Ca$_{2}$Rh$_{5}$B$_{4}$ in #69, relaxed using the r2SCAN functional, a the shortest axis and c the longest by PBEsol + Boltzmann transport with a constant relaxation time (remark: the same calculation in r2SCAN missed its lab check on Hall coefficients for a constant mean free path) => normal Hall coefficient at 295 K (low field along a, negative for n-type conduction) 4.05 ×10⁻¹⁰ m³/C, normal Hall coefficient at 295 K (low field along b, negative for n-type conduction) 6.68 ×10⁻¹⁰ m³/C, ordinary Hall coefficient R$_{0}$ in the low-field limit (T = 295 K, H ∥ c, negative for electrons) 4.98 ×10⁻¹⁰ m³/C, ordinary ⟨R$_{H}$⟩ (295 K, B → 0, orientation average) 5.23 ×10⁻¹⁰ m³/C